DFT results

Crystal; Symmetry; Case; Functional; Result
BaRh2GeP; -; thin film exposing the (100) face, thickness of about 8 Å, with substitution of the outermost Rh by Ru; DFT (PBEsol); WF 4.06 eV
A15 Cr; -; Al_Cr defect (12-fold site), on 1 of 32 sublattice sites; mBEEF; ΔE_sub -0.01 eV
Li2HCl; R-3m, No. 166; (11-20)-oriented surface, 5.0 Å slab; DFT-LDA; electron affinity (EA) 2.09 eV
ordered Al0.5In0.5Sb; Amm2, No. 38; -; DFT (r2SCAN); computed bandgap 0.00 eV
Cd4SSeTe2; I-42m; As substituting for Se, 1 in 4; DFT (r2SCAN); "total spin moment ms of the cell 0.993 μB; largest atomic spin magnetic moment 0.253 μB"
TiWN2; P3m1; neutral Ti vacancy (site 2 of 2), 32-atom cell, from the pure elements; PET-OMat-S (machine-learned potential); ΔEf 2.92 eV
KCdSbCl6; P312; -; MACE-MPA-0 (machine-learned potential); "elastic stiffness constant C44 4.70 GPa; polycrystalline Poisson's ratio ν (Hill average) 0.325; polycrystalline longitudinal elastic wave velocity vl 2.741 km s⁻¹; speed of sound (shear waves, polycrystal) 1.395 km s⁻¹; θD^el 145.1 K"
Cr2Co2C; C2/m, No. 12; -; DFT (r2SCAN); "electronic density of states near the Fermi level (within about 0.4 eV) 0.932 states/eV per atom; spin polarization around the Fermi energy -19.14 %; largest atomic spin magnetic moment 1.825 μB"